Calculated properties

compound	symmetry	system	method	remark	result	lab value
triclinic Na₃Ni₄O₈ (sodium nickel oxide)	P1	-	r2SCAN+U	-	calculated VBM–CBM gap 0.4 eV	-
trigonal Lu₂BiO₂ (lutetium bismuth oxide)	P3̄m1	-	HSE06	-	calculated VBM–CBM gap 0.0 eV	Lu2BiO2 (ThCr2Si2 type, I4/mmm): band gap 0 eV (a metal, no gap)
TbHg3	Pm-3m	-	r²SCAN	4f moments left out	magnetic moment per atom 0.0 μB per atom	-
orthorhombic WBr₂F	Cmcm	-	r2SCAN+U+rVV10	-	magnetic moment per atom 0.0 μB per atom	-
GdHg6In	P63/mmc	-	r²SCAN	-	magnetic moment per atom 1.0 μB per atom	-
orthorhombic Be₅K₂C₃N₈	Pmm2	compare: mixture	LDA	-	volume V calculated within the local density approximation (LDA) 13.14 Å3/atom; energy of formation ΔE_f (DFT-LDA) -0.892 eV/atom	-
NaLiCl2	P-4m2	-	r2SCAN0	-	calculated direct gap E_g^dir 7.61 eV; density 1.72 g/cc; energy relative to the most stable decomposition products 71 meV atom⁻¹	-
monoclinic WO₅Te	C2	-	r2SCAN+D4	-	atomic volume 14 Å3/atom	-